First-principles data

PBEsol+SOC predicts that Pt₁₀NiPd in P2/m, #10 has a density of states N(E) averaged over approximately E_F ± 0.4 eV of 1.224 states/eV per atom, a max. atomic spin moment m_s of 0.427 Bohr magnetons and a magnitude of the largest atomic orbital magnetic moment of 0.011 Bohr magnetons.